A surface Rh atom (bonded to 9 Rh, and to C and W of the adsorbate; level with the adsorbate-free surface's top heavy atom; one of 3 alike) beside the adsorbed product of the step W(CO)5* → W(CO)4* + CO* (earlier: W(CO)6 dissociates at its bond to CO) on bare Rh(111) (coverage 1.01 per nm²) was studied in r²SCAN+rVV10 (remark: the product may have lower forms), where its shortest Rh-Rh bond distance equals 2.64 angstrom, its maximum bond distance r_max(Rh–Rh) equals 2.75 angstrom, its Rh–C bond length to the adsorbate equals 2.03 angstrom and its Rh–W bond length to the adsorbate equals 2.65 angstrom.